1. RuPd2NiGe2 (P-4m2): r2SCAN intrinsic resistivity at 300 K 70.1 μΩ cm
2. VIr (I41/amd): r2SCAN intrinsic resistivity at 300 K 31.8 μΩ cm
3. Nb2V3Al (R-3m): PBEsol (remark: doubtful) intrinsic resistivity at 300 K 94.6 μΩ cm
4. Ca2Au (I4/mmm): PBEsol intrinsic resistivity at 300 K 11.7 μΩ cm
5. Ag2LaZn3 (P6/mmm): PBEsol intrinsic resistivity at 300 K 22.9 μΩ cm
6. LaAuGa2Al4 (P4/mmm): PBEsol intrinsic resistivity at 300 K 29.0 μΩ cm
7. ScZrRuCu (F-43m), lattice parameters set to ScZrRuIr values: PBEsol intrinsic resistivity at 300 K 22.0 μΩ cm
8. YPdZnGe2 (I-4m2): PBEsol intrinsic resistivity at 300 K 18.5 μΩ cm
9. MgLa3O (Pm-3m): r2SCAN intrinsic resistivity at 300 K 26.2 μΩ cm
10. V2CSn (R-3m): r2SCAN intrinsic resistivity at 300 K 33.2 μΩ cm
11. Ag2GeSn (P4/mmm): PBEsol intrinsic resistivity at 300 K 13.2 μΩ cm
12. TiTaCu2Ge4 (P4mm): PBEsol intrinsic resistivity at 300 K 17.1 μΩ cm
13. Ta6C5 (C2/m): PBEsol intrinsic resistivity at 300 K 30.0 μΩ cm
14. AgCu3Al2 (P3m1): r2SCAN intrinsic resistivity at 300 K 6.5 μΩ cm
15. Ti4AuC2Sb (P-6m2): PBEsol intrinsic resistivity at 300 K 35.8 μΩ cm
16. SrCo2GeP (I4mm): r2SCAN intrinsic resistivity at 300 K 27.2 μΩ cm
17. SrNiSi (P4/nmm): r2SCAN intrinsic resistivity at 300 K 23.5 μΩ cm
18. Ti2CGe (R3m): r2SCAN intrinsic resistivity at 300 K 18.0 μΩ cm; vs experimental value: Ti2CGe (MAX phase): resistivity 30 μΩ cm (300 K, residual resistivity ratio 3.2)
19. Cu5Sn (F-43m): PBEsol intrinsic resistivity at 300 K 17.6 μΩ cm; vs experimental value: Cu5Sn (phase not stated): resistivity 27.5 μΩ cm (298 K)
20. Ti4TaW3Al2 (P4mm): PBEsol intrinsic resistivity at 300 K 35.3 μΩ cm
21. ScSe (P-6m2): r2SCAN intrinsic resistivity at 300 K 79.8 μΩ cm
22. Si2CGe (P6_3mc), -0.75% biaxial strain parallel to (0001): PBEsol intrinsic resistivity at 300 K 42.9 μΩ cm
23. Ti2VPd3Ge3 (Amm2): PBEsol (remark: not the ground state; doubtful) intrinsic resistivity at 300 K 126.0 μΩ cm
24. V2CGe (P6_3/mmc): PBEsol intrinsic resistivity at 300 K 22.7 μΩ cm; vs experimental value: resistivity 36 μΩ cm (300 K)